Computed values

| compound | space group | system | method | result |
|---|---|---|---|---|
| IrS2 | Pnma, #62 | F on the S site, site 4c at 0.49 0.25 0.72, in the growth that favours it most | r2SCAN with HSE06 band edges | formation energy with Fermi level at valence band top (charge +1) -0.03 eV; formation energy with Fermi level at valence band top (charge 0) 0.76 eV; formation energy with Fermi level at valence band top (charge -1) 1.68 eV |
| Ga2Te3 | Cc, #9 | F on the Te site, site 4a at 0.13 0.42 0.36 | r2SCAN+rVV10 with HSE06 band edges | zero phonon line (electron capture at charge +1) 0.68 eV; relaxation energy (electron capture at charge +1) 0.47 eV; mean phonon energy (electron capture at charge +1) 9 meV; lower bound on the Huang Rhys factor (electron capture at charge +1) 50.2; classical barrier to nonradiative capture (electron capture at charge +1) 0.02 eV |